Computed values

With r²SCAN, we obtain for Si4SOSe6 [Cm] (remark: doubtful: it includes the strain energy of another functional's geometry) an alloy formation enthalpy from the C2/m parent compounds Si<sub>2</sub>SSe<sub>3</sub> and Si<sub>2</sub>OSe<sub>3</sub> of -6.068 meV atom⁻¹.